First-principles data

formula, space group, theory, remark, result
Ga3Ta, I4/mmm, GGA-PBE, without LO-TO splitting, highest-frequency Γ mode without LO–TO splitting 215 cm^-1
YGa5N6, P3m1, GGA-PBE, -, εs 12.4